{"formula": "FePt2Ni", "sg": "I-4m2", "case": "(100) surface, 3.7 Å film", "xc": "HISS", "calculated band gap [eV]": 0.0}
{"formula": "trigonal Se", "sg": "P3_121, no. 152", "case": "copper on a lattice site, doped with 3.7% copper", "xc": "r²SCAN+rVV10", "cell parameter along the c axis [Å]": 4.991, "mean dopant–neighbour distance over the 2 closest atoms [Å]": 2.417, "relative change in mean atomic volume [%]": -3.661}
{"formula": "CsNa2As", "sg": "Pmmn", "case": "Li substituting for Na, 1 in 16", "xc": "DFT-r2SCAN", "unit-cell parameter a [Å]": 5.061, "lattice parameter b [Å]": 7.145, "cell parameter along the c axis [Å]": 7.418, "mean dopant–neighbour distance over the 6 closest atoms [Å]": 2.892, "relative change in mean atomic volume [%]": -1.313}
{"formula": "Ta3B2", "sg": "P4/mbm", "case": "(101) surface, 4.3 Å film", "xc": "HSE12s", "remark": "doubtful: it includes the strain energy of another functional's geometry", "surface energy γ [J/m^2]": 4.0}
{"formula": "MgPbF6", "sg": "R-3, no. 148", "case": "(11-20) surface plane, film 8.0 angstroms in thickness", "xc": "DFT-r2SCAN", "surface energy γ [J/m^2]": 0.7}
{"formula": "ZrVO4F", "sg": "C2/m", "case": "neutral Zr-on-V antisite, 28-atom cell", "xc": "DFT (LDA)", "net spin magnetization integrated over the cell [μ_B]": 1, "largest local magnetic moment (spin contribution) [μ_B]": 0.439}
{"formula": "Sr5Au4Ge", "sg": "P4/mmm, no. 123", "case": "(110) surface plane, film 10.6 angstroms in thickness", "xc": "DFT-PBEsol", "D(E) averaged from about 0.2 eV below to about 0.2 eV above E_F [states/eV per atom]": 0.593}
{"formula": "Mg3PtPd", "sg": "Cmcm, no. 63", "case": "(001) surface plane, film 9.1 angstroms in thickness", "xc": "DFT-HSE06", "calculated band gap [eV]": 0.0}
{"formula": "HfS3", "sg": "P2_1/m, no. 11", "case": "ruthenium dopant on a sulfur site (site 2 of 3), doped with 16.7% ruthenium", "xc": "r²SCAN+rVV10", "remark": "doubtful", "lattice parameter b [Å]": 3.642}
{"formula": "Au3In3Sn2", "case": "(110) film, about 10 Å thick ({110} on the underlying tetragonal axes), with Ag for the outermost In", "xc": "DFT-PBEsol", "nearest-neighbor distance averaged over all atoms [Å]": 2.777, "thickness d from the bottommost to the topmost atom [Å]": 8.994, "nearest-neighbour separation between a substitutional atom and the host film [Å]": 2.742}
{"formula": "Co2B2O5", "sg": "P-1", "case": "In substituting for Co (site 2 of 2), 1 in 8", "xc": "DFT-HSE06", "unit-cell parameter a [Å]": 3.218, "lattice parameter b [Å]": 6.192, "cell parameter along the c axis [Å]": 9.351, "mean dopant–neighbour distance over the 6 closest atoms [Å]": 2.148, "relative change in mean atomic volume [%]": 2.673}
{"formula": "BaSi2", "case": "(010)-oriented film, approximately 8 Å thick", "xc": "DFT-r2SCAN", "ionization potential (IP) [eV]": 3.5}
{"formula": "YRh3Sn2", "sg": "P6mm", "xc": "DFT-r2SCAN", "D(E) averaged from about 0.4 eV below to about 0.4 eV above E_F [states/eV per atom]": 0.313}
{"formula": "ScBi2SeS3Cl", "sg": "Cm, no. 8", "xc": "DFT-r2SCAN", "remark": "doubtful: it includes the strain energy of another functional's geometry", "E_f [eV/atom]": -1.1}
{"formula": "Ru3Co2Ni2", "sg": "R-3m, no. 166", "case": "(10-11) surface plane, film 8.9 angstroms in thickness", "xc": "DFT-r2SCAN", "WF [eV]": 4.7}
{"formula": "MnFe2Ni3", "sg": "P4/nmm, no. 129", "case": "(100) surface plane, film 5.2 angstroms in thickness", "xc": "DFT-PBEsol", "calculated band gap [eV]": 0.0}